[GGA-PBEsol] Ba2HgAsSb (P21/m, monoclinic) (remark: without LO-TO splitting): maximum zone-center phonon frequency (no LO-TO splitting) = 202 cm⁻¹
[GGA-PBEsol] Rh2Ni3 (Immm, orthorhombic) (remark: without LO-TO splitting): maximum zone-center phonon frequency (no LO-TO splitting) = 261 cm⁻¹
[GGA-PBEsol] V2Pt3Zn (P4/mmm) (remark: without LO-TO splitting): maximum zone-center phonon frequency (no LO-TO splitting) = 310 cm⁻¹
[GGA-PBEsol] ZrRhAs (P-62m) (remark: without LO-TO splitting): maximum zone-center phonon frequency (no LO-TO splitting) = 260 cm⁻¹
[GGA-PBEsol] TiV3 (P4/nmm) (remark: without LO-TO splitting): maximum zone-center phonon frequency (no LO-TO splitting) = 266 cm⁻¹
[GGA-PBEsol] Rh4CoNi5 (C2/m, monoclinic) (remark: without LO-TO splitting): maximum zone-center phonon frequency (no LO-TO splitting) = 273 cm⁻¹
[GGA-PBEsol] Nb4RhPt3 (P4/mmm) (remark: without LO-TO splitting): maximum zone-center phonon frequency (no LO-TO splitting) = 238 cm⁻¹
[EAM (force field)] CoPtCu (I4mm, tetragonal) (remark: without LO-TO splitting): maximum zone-center phonon frequency (no LO-TO splitting) = 260 cm⁻¹